We ran DFT-PBE on TiWCo4 (F-43m) and found that its ΔE_f is -0.11 eV per atom.
When Mg2TiGeO6 (R3) (+1.6% biaxial strain in the (0001) plane, other dimensions held) is calculated with DFT-PBE, the calculated minimum direct energy gap is 3.095 eV.
When Hf4Ta2CN5 (P-3m1) is calculated with PET-OMAD-S (machine-learned potential), the atomic volume is 11.2 Å³ per atom.
When Li6NBr3 (Fm-3m) is calculated with DFT (LDA), the relative energy vs. the I4/m polymorph is 32.99 meV per atom.